According to DFT-HSE06, ordered Sn0.5Ge0.5O2 (I41md) has a complexity factor of the electrons in HSE06 of 1, an electron mass in HSE06, in the lightest direction of 0.22 mₑ, an electron mass in HSE06, in the heaviest direction of 0.28 mₑ, an assured complexity factor of the electrons in HSE06 of 1, an assured density-of-states mass of the electrons in HSE06 of 0.25 mₑ and a least vertical distance from the electrons' band to the next, near its edge, in HSE06, up to 5 eV of 3.50 eV. According to DFT-HSE06, Sr3Ga2O6 (I4/mmm) has a complexity factor of the electrons in HSE06 of 1.1, an electron mass in HSE06, in the lightest direction of 0.32 mₑ, an electron mass in HSE06, in the heaviest direction of 0.91 mₑ, a least vertical distance from the electrons' band to the next, near its edge, in HSE06 of 1.54 eV, an assured complexity factor of the electrons in HSE06 of 1.1 and an assured density-of-states mass of the electrons in HSE06 of 0.43 mₑ. According to DFT-HSE06, SrTeO3 (P21/m) has a complexity factor of the electrons in HSE06 of 2.7, an electron mass in HSE06, in the lightest direction of 1.16 mₑ, an electron mass in HSE06, in the heaviest direction of 7.77 mₑ, a least vertical distance from the electrons' band to the next, near its edge, in HSE06 of 1.56 eV, an assured complexity factor of the electrons in HSE06 of 2.5 and an assured density-of-states mass of the electrons in HSE06 of 2.68 mₑ. At the DFT-HSE06 level, Ga2Si2O7 (P21/c) shows a complexity factor of the electrons in HSE06 of 1, an electron mass in HSE06, in the lightest direction of 0.39 mₑ, an electron mass in HSE06, in the heaviest direction of 0.44 mₑ, a least vertical distance from the electrons' band to the next, near its edge, in HSE06 of 1.9 eV, an assured complexity factor of the electrons in HSE06 of 1 and an assured density-of-states mass of the electrons in HSE06 of 0.40 mₑ. At the DFT-HSE06 level, Sc4Y3LaO12 (Pm) shows a complexity factor of the electrons in HSE06 of 2.2, an electron mass in HSE06, in the lightest direction of 1.58 mₑ, an electron mass in HSE06, in the heaviest direction of 7.00 mₑ, a least vertical distance from the electrons' band to the next, near its edge, in HSE06 of 0.09 eV, an assured complexity factor of the electrons in HSE06 of 2.2 and an assured density-of-states mass of the electrons in HSE06 of 3.12 mₑ. According to DFT-HSE06, Mg2AsN3 (Cmc21) has a complexity factor of the electrons in HSE06 of 1, an electron mass in HSE06, in the lightest direction of 0.27 mₑ, an electron mass in HSE06, in the heaviest direction of 0.32 mₑ, a least vertical distance from the electrons' band to the next, near its edge, in HSE06 of 1.7 eV, an assured complexity factor of the electrons in HSE06 of 1 and an assured density-of-states mass of the electrons in HSE06 of 0.29 mₑ. According to DFT-HSE06, GaLuO3 (P63cm) has a complexity factor of the electrons in HSE06 of 1, an electron mass in HSE06, in the lightest direction of 0.36 mₑ, an electron mass in HSE06, in the heaviest direction of 0.40 mₑ, a least vertical distance from the electrons' band to the next, near its edge, in HSE06 of 1.11 eV, an assured complexity factor of the electrons in HSE06 of 1 and an assured density-of-states mass of the electrons in HSE06 of 0.37 mₑ. At the DFT-HSE06 level, Sn2Er2O7 pyrochlore (remark: without spin-orbit coupling) shows a complexity factor of the electrons in HSE06 of 1, an electron mass in HSE06, in the lightest direction of 0.35 mₑ, an electron mass in HSE06, in the heaviest direction of 0.35 mₑ, a least vertical distance from the electrons' band to the next, near its edge, in HSE06 of 1.88 eV, an assured complexity factor of the electrons in HSE06 of 1 and an assured density-of-states mass of the electrons in HSE06 of 0.34 mₑ. According to DFT-HSE06, BeZnSi2N4 (I-4) has a complexity factor of the electrons in HSE06 of 1.1, an electron mass in HSE06, in the lightest direction of 0.36 mₑ, an electron mass in HSE06, in the heaviest direction of 0.65 mₑ, a least vertical distance from the electrons' band to the next, near its edge, in HSE06 of 1.2 eV, an assured complexity factor of the electrons in HSE06 of 1.1 and an assured density-of-states mass of the electrons in HSE06 of 0.44 mₑ. According to DFT-HSE06, MgO (Pm-3m) has a complexity factor of the electrons in HSE06 of 1, an electron mass in HSE06, in the lightest direction of 0.31 mₑ, an electron mass in HSE06, in the heaviest direction of 0.31 mₑ, an assured complexity factor of the electrons in HSE06 of 1 and an assured density-of-states mass of the electrons in HSE06 of 0.30 mₑ. According to DFT-HSE06, MgBaO2 (P3121) has a complexity factor of the electrons in HSE06 of 1, an electron mass in HSE06, in the lightest direction of 0.43 mₑ, an electron mass in HSE06, in the heaviest direction of 0.47 mₑ, a least vertical distance from the electrons' band to the next, near its edge, in HSE06 of 0.98 eV, an assured complexity factor of the electrons in HSE06 of 1 and an assured density-of-states mass of the electrons in HSE06 of 0.44 mₑ.